Simulation summary

Within MACE-MPA-0 (machine-learned potential), Sr2CaPbTe4 [P2/m] (+1.5% uniaxial strain along [001]) is found to have a minimum optical phonon frequency ω_min at the Γ point (imaginary modes negative) of 42.64 1/cm. Within LDA, Si2Ge3C [Imm2] (at 20 GPa) is found to have a minimum optical phonon frequency ω_min at the Γ point (imaginary modes negative) of 63.68 1/cm. triclinic Bi5SbWO12 [P1, #1] (+4.5% biaxial (010) strain at constant perpendicular cell length) was studied in r2SCAN, where its minimum optical phonon frequency ω_min at the Γ point (imaginary modes negative) equals 47.96 1/cm, its orientationally averaged electronic relative permittivity ε_r,∞ equals 5.221 and its orientationally averaged refractive index in the long-wavelength limit equals 2.285. orthorhombic WTi3C4 [Pmm2, #25] was studied in MACE-MPA-0 (machine-learned potential), where its minimum optical phonon frequency ω_min at the Γ point (imaginary modes negative) equals 107.4 1/cm. orthorhombic NiZnAl [Imma, #74] was studied in PET-OMat-S (machine-learned potential), where its minimum optical phonon frequency ω_min at the Γ point (imaginary modes negative) equals 118.9 1/cm. pyrite-type SiN2 was studied in PBEsol, where its minimum optical phonon frequency ω_min at the Γ point (imaginary modes negative) equals 401.9 1/cm, its orientationally averaged electronic relative permittivity ε_r,∞ equals 5.582, its orientationally averaged refractive index in the long-wavelength limit equals 2.363 and its birefringence n_∥ − n_⊥ relative to the optic axis equals 0.000. Within EAM (force field), monoclinic MgCuAl4 [C2/m, #12] is found to have a minimum optical phonon frequency ω_min at the Γ point (imaginary modes negative) of 95.58 1/cm. HgZn4SSe4 [R3m] (-0.5% biaxial strain in the (10-10) plane) was studied in Stillinger-Weber (force field), where its minimum optical phonon frequency ω_min at the Γ point (imaginary modes negative) equals 35.76 1/cm. Within r2SCAN, trigonal InGa5P3Sb3 [P3m1, #156] (pressurized to 3 GPa) is found to have a minimum optical phonon frequency ω_min at the Γ point (imaginary modes negative) of 24.91 1/cm. Within PET-OMAD-S+D3(BJ) (machine-learned potential), orthorhombic BaSeS [Cmcm, #63] is found to have a minimum optical phonon frequency ω_min at the Γ point (imaginary modes negative) of 14.06 1/cm. Within PET-MAD-S 1.6 (machine-learned potential), tetragonal CaFI [P4/nmm, #129] is found to have a minimum optical phonon frequency ω_min at the Γ point (imaginary modes negative) of 55.10 1/cm. Within PBEsol, monoclinic In2AlP2As [Cm, #8] is found to have a minimum optical phonon frequency ω_min at the Γ point (imaginary modes negative) of 42.46 1/cm. HfTiCu [I4mm] was studied in PET-MAD-S 1.6 (machine-learned potential), where its minimum optical phonon frequency ω_min at the Γ point (imaginary modes negative) equals 133.7 1/cm. trigonal PdAuAgIn2 [P3m1, #156] (cell parameters taken from NiAuAgIn2) was studied in PBEsol, where its minimum optical phonon frequency ω_min at the Γ point (imaginary modes negative) equals 70.44 1/cm. Within PBEsol, orthorhombic La2HfO5 [Cmcm, #63] is found to have a minimum optical phonon frequency ω_min at the Γ point (imaginary modes negative) of 54.48 1/cm, a Tr(κ_L)/3 at 300 K of 5.706 W m⁻¹ K⁻¹ and an isotopically pure lattice thermal conductivity κ_pure at 300 K, averaged over x, y and z of 5.710 W m⁻¹ K⁻¹. AlPbP [P3m1] was studied in PET-MAD-S 1.6 (machine-learned potential), where its minimum optical phonon frequency ω_min at the Γ point (imaginary modes negative) equals 31.91 1/cm. Within PBEsol, cubic Cu3N [Pm-3m, #221] (under biaxial strain of +0.8% in the (110) plane) is found to have a minimum optical phonon frequency ω_min at the Γ point (imaginary modes negative) of 84.82 1/cm. hexagonal LuHAt2 [P63/mmc, #194] (pressurized to 4 GPa) was studied in PET-MAD-S 1.6+D3(BJ) (machine-learned potential), where its minimum optical phonon frequency ω_min at the Γ point (imaginary modes negative) equals 21.35 1/cm. tetragonal TiCo2Al2 [I4/mmm, #139] (pressurized to 6 GPa) was studied in EAM (force field), where its minimum optical phonon frequency ω_min at the Γ point (imaginary modes negative) equals 120.8 1/cm. Within GFN1-xTB (tight binding), InGaP2 [R3m] is found to have a minimum optical phonon frequency ω_min at the Γ point (imaginary modes negative) of 40.04 1/cm. Within r2SCAN+D3(BJ), orthorhombic TaNbP2O10 [Amm2, #38] is found to have a minimum optical phonon frequency ω_min at the Γ point (imaginary modes negative) of 22.32 1/cm, an orientationally averaged electronic relative permittivity ε_r,∞ of 3.505 and an orientationally averaged refractive index in the long-wavelength limit of 1.872. Within PET-OMat-S (machine-learned potential), monoclinic PdAuZn [Cm, #8] (under biaxial strain of -1.5% in the (001) plane) is found to have a minimum optical phonon frequency ω_min at the Γ point (imaginary modes negative) of 68.84 1/cm. Within MACE-MPA-0 (machine-learned potential), tetragonal CsKOsO4 [I-4, #82] (cell parameters taken from CsRbOsO4) is found to have a minimum optical phonon frequency ω_min at the Γ point (imaginary modes negative) of 51.56 1/cm. Within r2SCAN, PbFeO3 [Pm-3m] is found to have a minimum optical phonon frequency ω_min at the Γ point (imaginary modes negative) of 26.12 1/cm. Within r2SCAN+D3(BJ)-ATM, cubic Cs2LiTlCl6 [Fm-3m, #225] (under biaxial strain of +1.5% in the (001) plane) is found to have a minimum optical phonon frequency ω_min at the Γ point (imaginary modes negative) of 43.69 1/cm, an orientationally averaged electronic relative permittivity ε_r,∞ of 3.192 and an orientationally averaged refractive index in the long-wavelength limit of 1.787. tetragonal RbMgBi [P4/nmm, #129] (under biaxial strain of -1.5% in the (110) plane) was studied in LDA, where its minimum optical phonon frequency ω_min at the Γ point (imaginary modes negative) equals 51.88 1/cm. antiperovskite Sc3InN [Pm-3m, #221] (uniaxial strain ε = -3.6% along [110]) was studied in optB88-vdW, where its minimum optical phonon frequency ω_min at the Γ point (imaginary modes negative) equals 144.0 1/cm. WNbS4 [P-6m2] was studied in HSE06+D3(BJ), where its minimum optical phonon frequency ω_min at the Γ point (imaginary modes negative) equals 33.00 1/cm. Within r2SCAN+D3(BJ), rhombohedral In3GaSe2S2 [R3m, #160] (under biaxial strain of +1% in the (0001) plane) is found to have a minimum optical phonon frequency ω_min at the Γ point (imaginary modes negative) of 19.70 1/cm. Within PBEsol, CsKTe [R-3m] is found to have a minimum optical phonon frequency ω_min at the Γ point (imaginary modes negative) of 30.25 1/cm, an orientationally averaged electronic relative permittivity ε_r,∞ of 3.634, an orientationally averaged refractive index in the long-wavelength limit of 1.906 and a birefringence n_∥ − n_⊥ relative to the optic axis of -0.013. AgCl [P63mc] was studied in vdW-DF3-opt1, where its minimum optical phonon frequency ω_min at the Γ point (imaginary modes negative) equals 25.37 1/cm. Within PBEsol, BaO2 [Immm] is found to have a minimum optical phonon frequency ω_min at the Γ point (imaginary modes negative) of 89.10 1/cm, an orientationally averaged electronic relative permittivity ε_r,∞ of 3.536 and an orientationally averaged refractive index in the long-wavelength limit of 1.880. In the lab, BaO2 (I4/mmm) shows a refractive index of 1.775 (at 589 nm, middle principal value).